First-principles data

r²SCAN-D4//ωB97X-D3(BJ) run on the gas-phase dissociation C5F10O → CF3CFC(O)CF3 + CF3, parent molecule: perfluoro(3-methyl-2-butanone) (remark: not checked against measurements) finished: bond dissociation energy at 0 K = 2.98 eV
r²SCAN+rVV10 run on HfO2 (Pca2₁) doped with Ce at 6.25% of the cation sublattice, on a (111) polar-phase template at -2% epitaxial strain, in its own energetically favored orientation, one Hf30Ce2O64 quasirandom configuration finished: volume per cation site = 32.88 Å³, mean in-plane stress (positive if tensile) = -8.3 GPa